Crystal & Space group & Theory & Remark & Result \\
\hline
MgRhAs & P-62m, No. 189 & r2SCAN meta-GGA & - & compression modulus 132 GPa \\
Ca2Bi10O17 & Cm, No. 8 & r2SCAN meta-GGA & - & r2SCAN band gap without spin-orbit coupling 1.58 eV \\
HfTi4Mn & C2/m, No. 12 & r2SCAN meta-GGA & - & n(Hf 5d) per atom summed over filled states 3.2; DOS-weighted average of E − E_F over occupied Hf 5d states -1.74 eV; n(Ti 3d) per atom summed over filled states 2.9; DOS-weighted average of E − E_F over occupied Ti 3d states -1.44 eV; n(Mn 3d) per atom summed over filled states 6.1; DOS-weighted average of E − E_F over occupied Mn 3d states -1.38 eV \\
LiZrSbS4 & Imma, No. 74 & r2SCAN meta-GGA & - & energy spacing of the two uppermost valence bands 0.11 eV \\
CaLu2O4 & Cmcm, No. 63 & r2SCAN meta-GGA & - & energy spacing of the two uppermost valence bands 0.11 eV \\
BaPt2Sn & Pmmn, No. 59 & r2SCAN meta-GGA & metallic, and in good metals electrons carry most of the heat & Pugh's ratio B/G 2.94; longitudinal sound velocity 2.98 km/s; transverse wave speed c_T 1.44 km/s; average elastic wave velocity v_m 1.62 km/s; Debye temp. 163 K; glass limit of κ_lat 0.37 W/(m·K) \\
RbBeCl3 & C2/m & r²SCAN+rVV10 & - & Be quadrupolar coupling magnitude 0.314 MHz; highest NQR transition frequency for Be 0.178 MHz \\
LaScNi2Al4 & Amm2, No. 38 & r2SCAN meta-GGA & - & elastic stiffness C44 36.3 GPa; elastic stiffness C55 53.8 GPa; elastic stiffness C66 96.2 GPa \\